Calculated properties

- low-density amorphous InGaZnO₄ (5.53 g/cm³), Zn atom (bonded to 4 O; 3.78 Å from the defect) at interstitial H (charge -1; as H on metal; nearest metals Zn at 1.7 Å, Zn at 1.7 Å, Ga at 3.3 Å, Zn at 3.5 Å and In at 3.7 Å): DFT (r2SCAN) (remark: not checked against measurements; a learned potential made the glass; usually not the lowest form at this charge; without the cell's charged background, about 0.2 eV higher per unit of positive charge; with the core hole its sign may differ) Zn 1s binding energy shift in the initial-state approximation, relative to the Zn mean in the pristine film -0.32 eV, defect-induced initial-state shift in the Zn 1s binding energy of the same atom 0.06 eV
- amorphous In-Zn-O with In:Zn = 1:1, Zn atom (bonded to 3 O; to 4 O without the defect; 1.66 Å from the defect) at an O vacancy (charge 0; the missing O was bonded to 2 In and 1 Zn; nearest metals Zn at 1.7 Å, In at 1.7 Å, In at 2.1 Å, In at 3.2 Å and In at 3.4 Å): DFT (r2SCAN) (remark: not checked against measurements; a learned potential made the glass; with the core hole its sign may differ) Zn 1s binding energy shift in the initial-state approximation, relative to the Zn mean in the pristine film 1.12 eV, defect-induced initial-state shift in the Zn 1s binding energy of the same atom 1.02 eV
- amorphous Ga-Zn-O with Ga:Zn = 5:1, Zn atom (bonded to 5 O; to 4 O without the defect; 2.72 Å from the defect) at interstitial H (charge -1; as a hydroxyl; nearest metals Ga at 2.6 Å, Zn at 2.7 Å, Ga at 3.1 Å, Ga at 3.2 Å and Ga at 3.3 Å): DFT (r2SCAN) (remark: not checked against measurements; a learned potential made the glass; metals trap two of the electrons, and in HSE06 such forms are almost never as stable as charge +1; includes a lasting rearrangement of the glass; without the cell's charged background, about 0.2 eV higher per unit of positive charge; with the core hole its sign may differ) Zn 1s binding energy shift in the initial-state approximation, relative to the Zn mean in the pristine film -0.33 eV, defect-induced initial-state shift in the Zn 1s binding energy of the same atom -0.30 eV
- a-InGaZnO (In:Ga:Zn = 5:1:6), Zn atom (bonded to 4 O; 2.85 Å from the defect) at an O vacancy holding one H (charge +1; as H on metal; the missing O was bonded to 1 In, 1 Ga and 1 Zn; nearest metals Ga at 1.8 Å, In at 2.0 Å, Zn at 2.8 Å, In at 3.4 Å and Zn at 3.7 Å): DFT (r2SCAN) (remark: not checked against measurements; a learned potential made the glass; without the cell's charged background, about 0.2 eV higher per unit of positive charge; with the core hole its sign may differ) Zn 1s binding energy shift in the initial-state approximation, relative to the Zn mean in the pristine film -0.01 eV, defect-induced initial-state shift in the Zn 1s binding energy of the same atom -0.15 eV
- a-InGaZnO (In:Ga:Zn = 2:1:2), Zn atom (bonded to 3 O; to 4 O without the defect; 1.71 Å from the defect) at an O vacancy (charge 0; the missing O was bonded to 2 In and 2 Zn; nearest metals Zn at 1.6 Å, Zn at 1.7 Å, In at 1.9 Å, In at 2.6 Å and Ga at 3.4 Å): DFT (r2SCAN) (remark: not checked against measurements; a learned potential made the glass; with the core hole its sign may differ) Zn 1s binding energy shift in the initial-state approximation, relative to the Zn mean in the pristine film 0.72 eV, defect-induced initial-state shift in the Zn 1s binding energy of the same atom 0.84 eV
- amorphous In-Ga-Zn oxide (In:Ga:Zn = 1:3:6), Zn atom (bonded to 4 O; to 5 O without the defect; 2.88 Å from the defect) at an O vacancy holding one H (charge -1; as H on metal; the missing O was bonded to 2 Ga and 2 Zn; nearest metals Ga at 1.8 Å, Ga at 2.2 Å, Zn at 2.4 Å, Zn at 2.6 Å and Zn at 2.9 Å): DFT (r2SCAN) (remark: not checked against measurements; a learned potential made the glass; metals trap two of the electrons, and in HSE06 such forms are almost never as stable as charge +1; without the cell's charged background, about 0.2 eV higher per unit of positive charge; with the core hole its sign may differ) Zn 1s binding energy shift in the initial-state approximation, relative to the Zn mean in the pristine film -0.14 eV, defect-induced initial-state shift in the Zn 1s binding energy of the same atom -0.02 eV
- a-InGaZnO (In:Ga:Zn = 2:1:3), Zn atom (bonded to 5 O; 3.63 Å from the defect) at an O vacancy (charge +2; the missing O was bonded to 1 In, 1 Ga and 2 Zn; nearest metals Zn at 2.1 Å, Zn at 2.1 Å, In at 2.4 Å, Ga at 2.6 Å and In at 3.0 Å): DFT (r2SCAN) (remark: not checked against measurements; a learned potential made the glass; without the cell's charged background, about 0.2 eV higher per unit of positive charge; with the core hole its sign may differ) Zn 1s binding energy shift in the initial-state approximation, relative to the Zn mean in the pristine film -0.21 eV, defect-induced initial-state shift in the Zn 1s binding energy of the same atom -0.05 eV
- a-InGaZnO (In:Ga:Zn = 1:1:2), Zn atom (bonded to 4 O; 3.75 Å from the defect) at interstitial H (charge -1; as a hydroxyl; nearest metals Zn at 2.5 Å, Zn at 2.6 Å, Ga at 2.9 Å, In at 3.4 Å and Ga at 3.5 Å): DFT (r2SCAN) (remark: not checked against measurements; a learned potential made the glass; metals trap two of the electrons, and in HSE06 such forms are almost never as stable as charge +1; without the cell's charged background, about 0.2 eV higher per unit of positive charge; with the core hole its sign may differ) Zn 1s binding energy shift in the initial-state approximation, relative to the Zn mean in the pristine film -0.16 eV, defect-induced initial-state shift in the Zn 1s binding energy of the same atom -0.04 eV